{"formula": "Ta2V2W3", "sg": "R-3m, No. 166", "xc": "SevenNet-0 (machine-learned potential)", "volume [Å³ per atom]": 16.0}
{"formula": "Na2CaGeCl6", "sg": "R3, No. 146", "case": "under 0.5 GPa pressure", "xc": "r²SCAN", "frequency of the lowest Γ-point optical mode (negative values denote imaginary frequencies) [1/cm]": 80.24, "mean high-frequency relative permittivity": 3.132, "directionally averaged long-wavelength refractive index": 1.770, "birefringence Δn (ne − no)": 0.004}
{"formula": "HfTi2SiC4", "sg": "P3m1", "xc": "r²SCAN", "formation energy per atom [eV/atom]": -0.34}
{"formula": "MgZrGa6", "sg": "P4/mmm, No. 123", "xc": "PBEsol", "frequency of the lowest Γ-point optical mode (negative values denote imaginary frequencies) [1/cm]": 72.06, "basal-plane ρe-ph at 300 K [μΩ cm]": 20.34, "ρph(300 K) along c [μΩ cm]": 19.60, "dimensionless electron–phonon coupling λel-ph": 0.606, "electron MFP at 300 K [nm]": 6.239}
{"formula": "Zn3PdAg", "sg": "C2/c, No. 15", "case": "under 7.5 GPa pressure", "xc": "r²SCAN", "volume [Å³ per atom]": 13.9}
{"formula": "Ti6AlSi", "sg": "P-6m2, No. 187", "xc": "HSE06", "calculated band gap [eV]": 0.00}
{"formula": "KNa4CuO2Se", "sg": "P4/mmm, No. 123", "case": "uniaxial strain ∥ [001]: +3%", "xc": "PBEsol", "energy relative to the unstrained structure [meV atom⁻¹]": 4.181, "uniaxial normal stress (compression negative) [GPa]": 2.061}
{"formula": "RhPt2Mg3", "sg": "P4/mmm", "xc": "optB88-vdW", "formation energy per atom [eV/atom]": -0.83}
{"formula": "Hf4Al2CF", "sg": "P-3m1", "xc": "LDA", "remark": "doubtful: it includes the strain energy of another functional's geometry", "formation energy per atom [eV/atom]": -0.88}
{"formula": "TiRh2Al", "sg": "I4/mmm, No. 139", "xc": "PBEsol", "single-crystal elastic constant C13 [GPa]": 173.8, "single-crystal elastic constant C33 [GPa]": 296.3, "single-crystal elastic constant C44 [GPa]": 109.9, "polarization-averaged intraband plasma energy [eV]": 4.329, "ħω_p,c [eV]": 7.154, "product of resistivity and electron mean free path, averaged over directions [10⁻¹⁶ Ω m²]": 14.70}
{"formula": "Zr2TiHfO8", "sg": "C222, No. 21", "xc": "r2SCAN0", "calculated smallest direct gap [eV]": 5.710}
{"formula": "Ti2SSeTe2", "sg": "Imm2, No. 44", "xc": "HSE06", "calculated band gap [eV]": 0.23}